DD-RSH-CAM gives substitutional iridium on the tungsten site in 2H-WS2 (remark: spin-orbit coupling matters here, and is left out; less sure for a partly filled d or f shell) an E(0/1+) - E_VBM of 0.29 eV, an E_CBM - E(0/1+) of 1.33 eV, an E(1−/0) - E_VBM of 0.75 eV and an E_CBM - E(1−/0) of 0.86 eV.
HISS predicts that the divacancy in Si (total magnetic moment 1 μB for q = -1 and 0 μB for q = -2) (remark: the spin is unsure; may be a broken-symmetry spin state; this method missed its lab check) has an E(2−/1−) - E_VBM of 1.16 eV and an E_CBM - E(2−/1−) of 0.26 eV.